First-principles data

Crystal	Case	Theory	Remark	Result
monoclinic HfO2(-111) fluorinated to 18.3 F atoms/nm²	Si atom (bonded to 3 H and N; Si-N 1.75 Å; one of 2 alike) of intact adsorbed trisilylamine, adsorbed at a surface density of 0.76 × 10¹⁴ per cm²	r2SCAN+rVV10	the surface is metastable, as it has a lower form; a bond of the surface opens	length of the shortest silicon–hydrogen bond 1.48 Å; Si-H bond length (max) 1.49 Å; height relative to the topmost heavy atom of the surface before adsorption 2.4 Å
clean cubic TaN(100) in a distorted geometry	Si atom (in SiH2; bonded to 2 H, and to N of the surface) of reacted SiH3Cl (split into SiH2 (on N and Ta), H (on Ta) and Cl (on Ta)), adsorbed at a surface density of 0.65 × 10¹⁴ per cm²	r2SCAN+rVV10	the thin slab distorts; the surface is metastable, as it has a lower form; other products may be lower	length of the shortest silicon–hydrogen bond 1.69 Å; Si-H bond length (max) 1.70 Å; Si(adsorbate)-N(surface) bond distance 1.79 Å; height relative to the topmost heavy atom of the surface before adsorption 1.9 Å
Si(100)-(2×1), with one NH2 and one H on each dimer, and every NH2 on the same side of the row	Si atom (in SiH3; bonded to 3 H, and to Si of the surface) of reacted Si2H6 (split into H5NSi (with NH2 from the slab, with no bond to the surface) and SiH3 (on Si)), coverage 0.85 per nm²	r2SCAN+rVV10	other products may be lower	length of the shortest silicon–hydrogen bond 1.48 Å; Si-H bond length (max) 1.49 Å; length of the Si–Si bond to the surface 2.34 Å; height relative to the topmost heavy atom of the surface before adsorption 0.4 Å